Relaxed structures from a DFT study of the etch step *RuBr + *Br → RuBr2(g) (the Ru is an adatom, and takes Br from the terrace) on Ru(10-10) with 1.1 Br per nm² on its terrace

They can include metastable forms and reference structures, such as a clean host or a free molecule. Learned potentials proposed many of the starting structures, and made any amorphous part.

A slab (Br2Ru65), relaxed in r2SCAN+rVV10 with the first 32 atoms held:
67
Lattice="10.788 0 0 -5.394 8.5036 0 0 0 22.5" pbc="T T F"
Ru 0 1.063 6
Ru 2.697 1.063 6
Ru 5.394 1.063 6
Ru 8.091 1.063 6
Ru -2.697 5.315 6
Ru 0 5.315 6
Ru 2.697 5.315 6
Ru 5.394 5.315 6
Ru -1.349 3.189 6.779
Ru 1.349 3.189 6.779
Ru 4.046 3.189 6.779
Ru 6.743 3.189 6.779
Ru -4.045 7.441 6.779
Ru -1.348 7.441 6.779
Ru 1.349 7.441 6.779
Ru 4.046 7.441 6.779
Ru 1.349 1.063 8.336
Ru 4.045 1.063 8.336
Ru 6.743 1.063 8.336
Ru 9.44 1.063 8.336
Ru -1.349 5.315 8.336
Ru 1.349 5.315 8.336
Ru 4.046 5.315 8.336
Ru 6.743 5.315 8.336
Ru 0 3.189 9.114
Ru 2.697 3.189 9.114
Ru 5.394 3.189 9.114
Ru 8.091 3.189 9.114
Ru -2.697 7.441 9.114
Ru 0 7.441 9.114
Ru 2.697 7.441 9.114
Ru 5.394 7.441 9.114
Ru 0 1.06 10.701
Ru 2.701 1.06 10.712
Ru 5.391 1.062 10.709
Ru 8.085 1.066 10.71
Ru -2.679 5.321 10.673
Ru 0.002 5.324 10.717
Ru 2.679 5.31 10.68
Ru 5.396 5.313 10.68
Ru -4.046 7.432 11.446
Ru -1.348 3.186 11.479
Ru 1.348 3.187 11.481
Ru 4.039 3.203 11.482
Ru 6.748 3.204 11.48
Ru -1.352 7.438 11.492
Ru 1.359 7.443 11.467
Ru 4.039 7.435 11.467
Ru 1.346 1.034 13.016
Ru 4.048 1.067 12.986
Ru 6.735 1.06 13.01
Ru 9.442 1.061 13.017
Ru -1.358 5.297 12.999
Ru 1.36 5.329 13.005
Ru 4.038 5.334 13.004
Ru 6.754 5.327 13.008
Ru -0.007 3.182 13.682
Ru 2.686 3.171 13.727
Ru 5.403 3.223 13.743
Ru 8.113 3.183 13.707
Ru -0.001 7.439 13.734
Ru 2.723 7.446 13.717
Ru 5.378 7.441 13.72
Ru -2.694 7.438 13.791
Ru 5.442 5.412 15.116
Br -1.302 7.6 15.89
Br 4.102 3.329 15.974

A slab (Br2Ru65), relaxed in r2SCAN+rVV10 with the first 32 atoms held:
67
Lattice="10.788 0 0 -5.394 8.5036 0 0 0 22.5" pbc="T T F"
Ru 0 1.063 6
Ru 2.697 1.063 6
Ru 5.394 1.063 6
Ru 8.091 1.063 6
Ru -2.697 5.315 6
Ru 0 5.315 6
Ru 2.697 5.315 6
Ru 5.394 5.315 6
Ru -1.349 3.189 6.779
Ru 1.349 3.189 6.779
Ru 4.046 3.189 6.779
Ru 6.743 3.189 6.779
Ru -4.045 7.441 6.779
Ru -1.348 7.441 6.779
Ru 1.349 7.441 6.779
Ru 4.046 7.441 6.779
Ru 1.349 1.063 8.336
Ru 4.045 1.063 8.336
Ru 6.743 1.063 8.336
Ru 9.44 1.063 8.336
Ru -1.349 5.315 8.336
Ru 1.349 5.315 8.336
Ru 4.046 5.315 8.336
Ru 6.743 5.315 8.336
Ru 0 3.189 9.114
Ru 2.697 3.189 9.114
Ru 5.394 3.189 9.114
Ru 8.091 3.189 9.114
Ru -2.697 7.441 9.114
Ru 0 7.441 9.114
Ru 2.697 7.441 9.114
Ru 5.394 7.441 9.114
Ru -0.002 1.056 10.707
Ru 2.694 1.051 10.712
Ru 5.392 1.059 10.702
Ru 8.093 1.057 10.707
Ru -2.678 5.322 10.673
Ru 0.001 5.325 10.719
Ru 2.679 5.319 10.681
Ru 5.397 5.316 10.682
Ru -1.349 3.187 11.47
Ru 1.35 3.186 11.474
Ru 4.038 3.197 11.454
Ru 6.753 3.194 11.453
Ru -4.048 7.427 11.472
Ru -1.35 7.443 11.499
Ru 1.359 7.443 11.475
Ru 4.039 7.427 11.494
Ru 1.344 1.037 13.013
Ru 4.048 1.09 12.996
Ru 6.73 1.065 13.015
Ru 9.441 1.079 13.005
Ru -1.355 5.294 12.998
Ru 1.36 5.331 13.008
Ru 4.037 5.295 13.009
Ru 6.759 5.333 13.005
Ru 0.007 3.186 13.678
Ru 2.688 3.182 13.698
Ru 5.407 3.2 13.707
Ru 8.081 3.186 13.713
Ru -0.012 7.448 13.733
Ru 2.708 7.458 13.742
Ru -2.669 7.448 13.769
Ru 5.384 7.408 13.755
Ru 5.471 5.192 15.12
Br -1.314 7.476 15.897
Br 4.098 7.243 15.99

A slab (Br2Ru65, net moment 1.7 μB), relaxed in r2SCAN+rVV10 with the first 32 atoms held:
67
Lattice="10.788 0 0 -5.394 8.5036 0 0 0 22.5" pbc="T T F"
Ru 0 1.063 6
Ru 2.697 1.063 6
Ru 5.394 1.063 6
Ru 8.091 1.063 6
Ru -2.697 5.315 6
Ru 0 5.315 6
Ru 2.697 5.315 6
Ru 5.394 5.315 6
Ru -1.349 3.189 6.779
Ru 1.349 3.189 6.779
Ru 4.046 3.189 6.779
Ru 6.743 3.189 6.779
Ru -4.045 7.441 6.779
Ru -1.348 7.441 6.779
Ru 1.349 7.441 6.779
Ru 4.046 7.441 6.779
Ru 1.349 1.063 8.336
Ru 4.045 1.063 8.336
Ru 6.743 1.063 8.336
Ru 9.44 1.063 8.336
Ru -1.349 5.315 8.336
Ru 1.349 5.315 8.336
Ru 4.046 5.315 8.336
Ru 6.743 5.315 8.336
Ru 0 3.189 9.114
Ru 2.697 3.189 9.114
Ru 5.394 3.189 9.114
Ru 8.091 3.189 9.114
Ru -2.697 7.441 9.114
Ru 0 7.441 9.114
Ru 2.697 7.441 9.114
Ru 5.394 7.441 9.114
Ru 0 1.055 10.704
Ru 2.694 1.052 10.707
Ru 5.394 1.06 10.701
Ru 8.091 1.058 10.705
Ru -2.681 5.324 10.674
Ru 0.001 5.324 10.715
Ru 2.679 5.319 10.679
Ru 5.395 5.317 10.683
Ru -1.35 3.187 11.466
Ru 1.351 3.186 11.471
Ru 4.036 3.198 11.454
Ru 6.754 3.198 11.456
Ru -4.048 7.426 11.478
Ru -1.349 7.443 11.496
Ru 1.356 7.443 11.475
Ru 4.038 7.428 11.491
Ru 1.346 1.041 13.009
Ru 4.049 1.089 12.992
Ru 6.733 1.064 13.008
Ru 9.443 1.075 12.996
Ru -1.358 5.294 12.993
Ru 1.357 5.329 13.001
Ru 4.029 5.298 13.003
Ru 6.758 5.33 13.019
Ru 0.005 3.192 13.681
Ru 2.692 3.187 13.705
Ru 5.405 3.191 13.703
Ru 8.085 3.184 13.71
Ru -0.014 7.441 13.732
Ru 2.708 7.456 13.742
Ru 5.381 7.421 13.754
Ru -2.667 7.451 13.763
Ru 5.417 5.198 15.132
Br -1.315 7.48 15.9
Br 4.068 7.297 15.993

A slab (Br2Ru65), relaxed in r2SCAN+rVV10 with the first 32 atoms held:
67
Lattice="10.788 0 0 -5.394 8.5036 0 0 0 22.5" pbc="T T F"
Ru 0 1.063 6
Ru 2.697 1.063 6
Ru 5.394 1.063 6
Ru 8.091 1.063 6
Ru -2.697 5.315 6
Ru 0 5.315 6
Ru 2.697 5.315 6
Ru 5.394 5.315 6
Ru -1.349 3.189 6.779
Ru 1.349 3.189 6.779
Ru 4.046 3.189 6.779
Ru 6.743 3.189 6.779
Ru -4.045 7.441 6.779
Ru -1.348 7.441 6.779
Ru 1.349 7.441 6.779
Ru 4.046 7.441 6.779
Ru 1.349 1.063 8.336
Ru 4.045 1.063 8.336
Ru 6.743 1.063 8.336
Ru 9.44 1.063 8.336
Ru -1.349 5.315 8.336
Ru 1.349 5.315 8.336
Ru 4.046 5.315 8.336
Ru 6.743 5.315 8.336
Ru 0 3.189 9.114
Ru 2.697 3.189 9.114
Ru 5.394 3.189 9.114
Ru 8.091 3.189 9.114
Ru -2.697 7.441 9.114
Ru 0 7.441 9.114
Ru 2.697 7.441 9.114
Ru 5.394 7.441 9.114
Ru -0.003 1.066 10.712
Ru 2.697 1.066 10.701
Ru 5.399 1.06 10.71
Ru 8.094 1.063 10.709
Ru -2.699 5.306 10.717
Ru -0.019 5.309 10.673
Ru 2.695 5.317 10.681
Ru 5.413 5.319 10.679
Ru 1.349 3.198 11.446
Ru -1.345 3.192 11.492
Ru 4.052 3.195 11.467
Ru 6.733 3.186 11.468
Ru -4.045 7.443 11.481
Ru -1.349 7.443 11.479
Ru 1.343 7.426 11.479
Ru 4.053 7.426 11.481
Ru 1.351 1.092 13.015
Ru 4.042 1.066 13.017
Ru 6.75 1.066 13.01
Ru 9.437 1.058 12.985
Ru -1.34 5.333 12.999
Ru 1.336 5.303 13.007
Ru 4.053 5.296 13.005
Ru 6.732 5.301 13.004
Ru 2.713 3.191 13.72
Ru 5.368 3.183 13.717
Ru 8.092 3.19 13.734
Ru -2.689 7.448 13.681
Ru -0.022 7.447 13.707
Ru 2.688 7.406 13.742
Ru 5.405 7.458 13.727
Ru -0.003 3.192 13.79
Ru 2.647 5.219 15.117
Br -1.394 3.013 15.888
Br 3.991 7.3 15.975

A slab (Br2Ru65, net moment 4.3 μB), relaxed in r2SCAN+rVV10 with the first 32 atoms held:
67
Lattice="10.788 0 0 -5.394 8.5036 0 0 0 22.5" pbc="T T F"
Ru 0 1.063 6
Ru 2.697 1.063 6
Ru 5.394 1.063 6
Ru 8.091 1.063 6
Ru -2.697 5.315 6
Ru 0 5.315 6
Ru 2.697 5.315 6
Ru 5.394 5.315 6
Ru -1.349 3.189 6.779
Ru 1.349 3.189 6.779
Ru 4.046 3.189 6.779
Ru 6.743 3.189 6.779
Ru -4.045 7.441 6.779
Ru -1.348 7.441 6.779
Ru 1.349 7.441 6.779
Ru 4.046 7.441 6.779
Ru 1.349 1.063 8.336
Ru 4.045 1.063 8.336
Ru 6.743 1.063 8.336
Ru 9.44 1.063 8.336
Ru -1.349 5.315 8.336
Ru 1.349 5.315 8.336
Ru 4.046 5.315 8.336
Ru 6.743 5.315 8.336
Ru 0 3.189 9.114
Ru 2.697 3.189 9.114
Ru 5.394 3.189 9.114
Ru 8.091 3.189 9.114
Ru -2.697 7.441 9.114
Ru 0 7.441 9.114
Ru 2.697 7.441 9.114
Ru 5.394 7.441 9.114
Ru -0.004 1.066 10.71
Ru 2.695 1.066 10.701
Ru 5.399 1.062 10.708
Ru 8.093 1.063 10.708
Ru -2.699 5.306 10.716
Ru -0.018 5.31 10.675
Ru 2.697 5.318 10.682
Ru 5.411 5.318 10.682
Ru -1.345 3.192 11.491
Ru 1.346 3.199 11.45
Ru 4.053 3.196 11.469
Ru 6.733 3.186 11.468
Ru -4.045 7.444 11.482
Ru -1.348 7.444 11.48
Ru 1.342 7.427 11.48
Ru 4.054 7.427 11.481
Ru 1.346 1.087 13.009
Ru 4.044 1.067 13.012
Ru 6.746 1.065 13.005
Ru 9.438 1.056 12.981
Ru -1.34 5.33 12.994
Ru 1.339 5.304 13.008
Ru 4.057 5.299 13.002
Ru 6.735 5.304 13
Ru 2.713 3.179 13.713
Ru 5.365 3.185 13.723
Ru 8.095 3.194 13.738
Ru -2.689 7.442 13.687
Ru -0.019 7.446 13.714
Ru 2.689 7.419 13.74
Ru 5.406 7.451 13.733
Ru -0.002 3.192 13.784
Ru 2.66 5.225 15.136
Br -1.393 3.032 15.892
Br 4 7.344 15.98

A slab (Br2Ru65, net moment 0.1 μB), relaxed in r2SCAN+rVV10 with the first 32 atoms held:
67
Lattice="10.788 0 0 -5.394 8.5036 0 0 0 22.5" pbc="T T F"
Ru 0 1.063 6
Ru 2.697 1.063 6
Ru 5.394 1.063 6
Ru 8.091 1.063 6
Ru -2.697 5.315 6
Ru 0 5.315 6
Ru 2.697 5.315 6
Ru 5.394 5.315 6
Ru -1.349 3.189 6.779
Ru 1.349 3.189 6.779
Ru 4.046 3.189 6.779
Ru 6.743 3.189 6.779
Ru -4.045 7.441 6.779
Ru -1.348 7.441 6.779
Ru 1.349 7.441 6.779
Ru 4.046 7.441 6.779
Ru 1.349 1.063 8.336
Ru 4.045 1.063 8.336
Ru 6.743 1.063 8.336
Ru 9.44 1.063 8.336
Ru -1.349 5.315 8.336
Ru 1.349 5.315 8.336
Ru 4.046 5.315 8.336
Ru 6.743 5.315 8.336
Ru 0 3.189 9.114
Ru 2.697 3.189 9.114
Ru 5.394 3.189 9.114
Ru 8.091 3.189 9.114
Ru -2.697 7.441 9.114
Ru 0 7.441 9.114
Ru 2.697 7.441 9.114
Ru 5.394 7.441 9.114
Ru 0.002 1.06 10.7
Ru 2.699 1.06 10.707
Ru 5.393 1.063 10.707
Ru 8.085 1.065 10.706
Ru -2.68 5.32 10.674
Ru 0.002 5.324 10.715
Ru 2.681 5.312 10.681
Ru 5.395 5.312 10.681
Ru -4.043 7.43 11.449
Ru -1.349 3.185 11.477
Ru 1.347 3.186 11.481
Ru 4.037 3.202 11.48
Ru 6.749 3.203 11.479
Ru -1.352 7.439 11.489
Ru 1.358 7.443 11.468
Ru 4.037 7.434 11.468
Ru 1.35 1.039 13.008
Ru 4.047 1.069 12.982
Ru 6.739 1.062 13.005
Ru 9.44 1.059 13.01
Ru -1.358 5.3 12.992
Ru 1.355 5.326 13
Ru 4.032 5.33 12.998
Ru 6.752 5.324 13.009
Ru -0.009 3.19 13.686
Ru 2.685 3.176 13.732
Ru 5.401 3.212 13.741
Ru 8.108 3.184 13.712
Ru -0.004 7.437 13.735
Ru 2.727 7.443 13.723
Ru 5.378 7.45 13.711
Ru -2.695 7.441 13.781
Ru 5.426 5.405 15.136
Br -1.304 7.543 15.894
Br 4.093 3.278 15.977

A slab (Br2Ru65, net moment 2.1 μB), relaxed in r2SCAN+rVV10 with the first 32 atoms held:
67
Lattice="10.788 0 0 -5.394 8.5036 0 0 0 22.5" pbc="T T F"
Ru 0 1.063 6
Ru 2.697 1.063 6
Ru 5.394 1.063 6
Ru 8.091 1.063 6
Ru -2.697 5.315 6
Ru 0 5.315 6
Ru 2.697 5.315 6
Ru 5.394 5.315 6
Ru -1.349 3.189 6.779
Ru 1.349 3.189 6.779
Ru 4.046 3.189 6.779
Ru 6.743 3.189 6.779
Ru -4.045 7.441 6.779
Ru -1.348 7.441 6.779
Ru 1.349 7.441 6.779
Ru 4.046 7.441 6.779
Ru 1.349 1.063 8.336
Ru 4.045 1.063 8.336
Ru 6.743 1.063 8.336
Ru 9.44 1.063 8.336
Ru -1.349 5.315 8.336
Ru 1.349 5.315 8.336
Ru 4.046 5.315 8.336
Ru 6.743 5.315 8.336
Ru 0 3.189 9.114
Ru 2.697 3.189 9.114
Ru 5.394 3.189 9.114
Ru 8.091 3.189 9.114
Ru -2.697 7.441 9.114
Ru 0 7.441 9.114
Ru 2.697 7.441 9.114
Ru 5.394 7.441 9.114
Ru 0 1.063 10.707
Ru 2.698 1.07 10.702
Ru 5.394 1.063 10.702
Ru 8.09 1.056 10.702
Ru -2.697 5.315 10.713
Ru -0.014 5.317 10.679
Ru 2.697 5.315 10.692
Ru 5.408 5.313 10.679
Ru -1.346 3.189 11.477
Ru 1.343 3.199 11.477
Ru 4.054 3.201 11.478
Ru 6.744 3.191 11.47
Ru -4.048 7.441 11.477
Ru -1.35 7.439 11.47
Ru 1.34 7.429 11.478
Ru 4.051 7.43 11.477
Ru 4.045 1.048 12.988
Ru 1.35 1.067 13.008
Ru 6.743 1.078 12.988
Ru 9.438 1.059 13.008
Ru -1.335 5.322 13.004
Ru 1.347 5.293 13.017
Ru 4.047 5.337 13.017
Ru 6.729 5.307 13.005
Ru -0.024 3.186 13.714
Ru 2.696 3.184 13.733
Ru 5.409 3.17 13.736
Ru 8.104 3.191 13.688
Ru -2.71 7.438 13.688
Ru 2.698 7.446 13.733
Ru 5.418 7.444 13.714
Ru -0.015 7.46 13.735
Ru 2.697 5.315 15.172
Br 4.019 3.249 15.979
Br 1.374 7.38 15.978

A slab (Br2Ru65, net moment 2.1 μB), relaxed in r2SCAN+rVV10 with the first 32 atoms held:
67
Lattice="10.788 0 0 -5.394 8.5036 0 0 0 22.5" pbc="T T F"
Ru 0 1.063 6
Ru 2.697 1.063 6
Ru 5.394 1.063 6
Ru 8.091 1.063 6
Ru -2.697 5.315 6
Ru 0 5.315 6
Ru 2.697 5.315 6
Ru 5.394 5.315 6
Ru -1.349 3.189 6.779
Ru 1.349 3.189 6.779
Ru 4.046 3.189 6.779
Ru 6.743 3.189 6.779
Ru -4.045 7.441 6.779
Ru -1.348 7.441 6.779
Ru 1.349 7.441 6.779
Ru 4.046 7.441 6.779
Ru 1.349 1.063 8.336
Ru 4.045 1.063 8.336
Ru 6.743 1.063 8.336
Ru 9.44 1.063 8.336
Ru -1.349 5.315 8.336
Ru 1.349 5.315 8.336
Ru 4.046 5.315 8.336
Ru 6.743 5.315 8.336
Ru 0 3.189 9.114
Ru 2.697 3.189 9.114
Ru 5.394 3.189 9.114
Ru 8.091 3.189 9.114
Ru -2.697 7.441 9.114
Ru 0 7.441 9.114
Ru 2.697 7.441 9.114
Ru 5.394 7.441 9.114
Ru 0 1.063 10.707
Ru 2.698 1.07 10.702
Ru 5.394 1.063 10.703
Ru 8.09 1.056 10.702
Ru -2.697 5.315 10.712
Ru -0.014 5.317 10.679
Ru 2.697 5.315 10.692
Ru 5.408 5.313 10.679
Ru -1.346 3.189 11.477
Ru 1.343 3.199 11.477
Ru 4.054 3.201 11.478
Ru 6.744 3.191 11.47
Ru -4.048 7.441 11.477
Ru -1.35 7.439 11.47
Ru 1.34 7.429 11.478
Ru 4.051 7.43 11.477
Ru 4.045 1.048 12.988
Ru 1.35 1.067 13.008
Ru 6.743 1.078 12.988
Ru 9.438 1.059 13.008
Ru -1.334 5.322 13.004
Ru 1.347 5.293 13.017
Ru 4.047 5.337 13.017
Ru 6.728 5.307 13.005
Ru -0.024 3.185 13.714
Ru 2.696 3.184 13.733
Ru 5.409 3.17 13.735
Ru 8.104 3.192 13.688
Ru -2.71 7.438 13.688
Ru 2.698 7.445 13.733
Ru 5.419 7.444 13.714
Ru -0.015 7.46 13.735
Ru 2.696 5.315 15.171
Br 4.02 3.251 15.978
Br 1.374 7.378 15.978

A slab (Br2Ru65, net moment 2 μB), relaxed in r2SCAN+rVV10 with the first 32 atoms held:
67
Lattice="10.788 0 0 -5.394 8.5036 0 0 0 22.5" pbc="T T F"
Ru 0 1.063 6
Ru 2.697 1.063 6
Ru 5.394 1.063 6
Ru 8.091 1.063 6
Ru -2.697 5.315 6
Ru 0 5.315 6
Ru 2.697 5.315 6
Ru 5.394 5.315 6
Ru -1.349 3.189 6.779
Ru 1.349 3.189 6.779
Ru 4.046 3.189 6.779
Ru 6.743 3.189 6.779
Ru -4.045 7.441 6.779
Ru -1.348 7.441 6.779
Ru 1.349 7.441 6.779
Ru 4.046 7.441 6.779
Ru 1.349 1.063 8.336
Ru 4.045 1.063 8.336
Ru 6.743 1.063 8.336
Ru 9.44 1.063 8.336
Ru -1.349 5.315 8.336
Ru 1.349 5.315 8.336
Ru 4.046 5.315 8.336
Ru 6.743 5.315 8.336
Ru 0 3.189 9.114
Ru 2.697 3.189 9.114
Ru 5.394 3.189 9.114
Ru 8.091 3.189 9.114
Ru -2.697 7.441 9.114
Ru 0 7.441 9.114
Ru 2.697 7.441 9.114
Ru 5.394 7.441 9.114
Ru -0.001 1.066 10.705
Ru 2.696 1.069 10.702
Ru 5.393 1.059 10.706
Ru 8.09 1.056 10.702
Ru -2.693 5.315 10.713
Ru -0.01 5.315 10.682
Ru 2.696 5.315 10.689
Ru 5.41 5.315 10.673
Ru -1.347 3.188 11.476
Ru 1.341 3.197 11.482
Ru 4.055 3.2 11.471
Ru 6.742 3.192 11.474
Ru -4.046 7.437 11.474
Ru -1.347 7.441 11.476
Ru 1.341 7.432 11.482
Ru 4.054 7.429 11.471
Ru 1.347 1.043 12.991
Ru 4.042 1.07 13.006
Ru 6.742 1.082 12.992
Ru 9.436 1.056 13.005
Ru -1.33 5.315 13
Ru 1.34 5.315 13.008
Ru 4.043 5.315 13.013
Ru 6.733 5.315 13.005
Ru -0.009 3.17 13.736
Ru 2.713 3.181 13.739
Ru 5.415 3.189 13.719
Ru 8.083 3.194 13.69
Ru -2.705 7.436 13.689
Ru 2.714 7.449 13.74
Ru 5.416 7.441 13.719
Ru -0.009 7.459 13.734
Ru 2.776 5.314 15.15
Br 1.409 3.226 15.971
Br 1.406 7.399 15.971
